Calculated properties

With DFT-HSE06, we obtain for LiAc₃Mn₂O₉ (P3̄m1) a max abs(m) in Mn atomic spheres of 2.54 μ_B.